Within r2SCAN, BeMg2O3 (No. 36) is found to have a ρ of 3.35 g/cm³, a decomposition energy (negative if stable) of 76 meV/atom and an atomisation energy per atom of 5.52 eV atom⁻¹.
NiSi2V (No. 58) was studied in r2SCAN, where its magnetization M equals 0.00 μ_B/atom.
Fe3LiNi3P4 (No. 187) was studied in r2SCAN, where its maximum on-site magnetic moment equals 2.31 μB, its magnetization equals 0.00 T, its magnitude of the spin polarisation P at the Fermi energy equals 0.00 % and its energy of the lowest non-ferromagnetic order relative to the ferromagnetic state equals -47 meV per magnetic atom.
Nb2Se5 (No. 6) was studied in r2SCAN+rVV10, where its E_exf equals 20.9 meV/Å².
Cr3Cu3Nb4 (No. 129) was studied in r2SCAN, where its formation energy equals 0.07 eV atom⁻¹.
Within r2SCAN, La2SrTe4 (No. 122) is found to have a ρ of 6.17 g/cm³, a decomposition energy (negative if stable) of 11 meV/atom and an atomisation energy per atom of 4.60 eV atom⁻¹.
Ge7Rh3 (No. 229) was studied in r2SCAN, where its magnetization M equals 0.00 μ_B/atom.
Within a study of an altermagnet's splitting in HSE06 (with r2SCAN+U's k-mesh correction), CuFeO2 (Pna21) (remark: from a coarse k-mesh) is found to have a mean AM spin splitting at the HSE06 level of 0.014 eV.